Computed values

Formula & Space group & Case & Method & Remark & Electron affinity (EA) [eV] \\
\hline
Cs2S2O6 & P6_3mc & (10-10) surface plane, terminated by a half layer of Cs, with O beneath, from the bulk band edges & r²SCAN & - & -0.2 \\
K2AgBi intermetallic & Cmcm & (100) surface plane, K-terminated, with AgBi beneath, from the bulk band edges & r²SCAN+rVV10 & - & 1.1 \\
K2InCl5·H2O & Pnma & (100) surface plane, terminated by 2 H, with O, Cl and 2 Cl beneath, from the bulk band edges & HSE06 & - & 2.8 \\
copper gallium aluminum sulfide (Cu2GaAlS4) & I-4 & (101) surface plane, Cu-terminated, with S, Cu, S and Ga beneath, from the bulk band edges & r²SCAN & - & 3.6 \\
silver scandium gallium selenide (Ag2ScGaSe4) & I-4 & (101) surface plane, Se-terminated, with Ga beneath, from the bulk band edges & r²SCAN+rVV10 & - & 4.4 \\
mercury cadmium selenide (HgCdSe2) & I-42d & (101) surface plane, terminated by a half layer of Hg, with Se and Hg beneath, from the bulk band edges & HSE06 & - & 5.6 \\
AlAgTeSe & Cc & (11-1) surface plane, Ag-terminated, with Se beneath, from the bulk band edges & HSE06 & - & 3.6 \\
thallium chloride (TlCl2) & I4_1/a & (112) surface plane, Cl-terminated, with 2 Cl beneath, from the bulk band edges & r²SCAN+rVV10 & - & 5.2 \\
PrSc3(BO3)4 & C2/c & (11-1) surface, ending in 3 O over ScO, from the bulk band edges & r²SCAN & 4f levels left out & 2.0 \\
La3BiO7 & Cmcm & (001) surface, ending in half a plane of LaBi over 2 O, from the bulk band edges & HSE06 & - & 3.2 \\
Na2TeO3 & P2_1/c & (011) surface plane, O-terminated, with Te beneath, from the bulk band edges & HSE06 & - & 1.4 \\
BaCr2(P2O7)2 & P-1 & (001) surface, ending in O over PO, from the bulk band edges & HSE06 & - & 5.0 \\
K2Cu3Se4O12 & P-1 & (010) surface plane, K-terminated, with O beneath, from the bulk band edges & r²SCAN & - & 3.9 \\
Rb3BP2 & C2/c & (001) surface, ending in Rb over P, from the bulk band edges & r²SCAN+rVV10 & - & 0.3 \\
indium titanium oxide (In2TiO5) & Pnma & (001) surface plane, O-terminated, with O and Ti beneath, from the bulk band edges & HSE06 & - & 4.8 \\
zirconium ruthenium antimonide (Zr2Ru3Sb2) & R3m & (01-12) surface plane, terminated by a half layer of Ru, with 2 Zr beneath, from the bulk band edges & HSE06 & - & 2.3 \\